{"formula": "C2 Cr1 Sc2", "sg": "C2/m", "xc": "r2SCAN", "formation energy [eV atom⁻¹]": -0.49}
{"formula": "Al3 Ga8", "sg": "C2/m", "xc": "HSE06", "remark": "doubtful: it includes the strain energy of another functional's geometry", "formation energy [eV atom⁻¹]": 0.07}
{"formula": "B3 Nb1", "sg": "C2/c", "xc": "WC", "remark": "doubtful: it includes the strain energy of another functional's geometry", "formation energy [eV atom⁻¹]": -0.53}
{"formula": "Ni1 Rh3 Ru4", "sg": "P-6m2", "xc": "PBEsol", "formation energy [eV atom⁻¹]": 0.02}
{"formula": "Ga4 In2 Se1 Te5", "sg": "Cm", "case": "ultrathin sheet, layer number N = 1", "xc": "rVV10", "formation energy [eV atom⁻¹]": -0.25}
{"formula": "Al1 As3 Ga1 In4 N3", "sg": "Cm", "xc": "r2SCAN", "formation energy [eV atom⁻¹]": -0.17}
{"formula": "S4 Se2 Ta1 W2", "sg": "Cm", "xc": "r²SCAN-L", "remark": "doubtful: it includes the strain energy of another functional's geometry", "formation energy [eV atom⁻¹]": -0.88}
{"formula": "Al5 As5 In1 Sb1", "sg": "Pm", "xc": "TPSS", "remark": "doubtful: it includes the strain energy of another functional's geometry", "formation energy [eV atom⁻¹]": -0.36}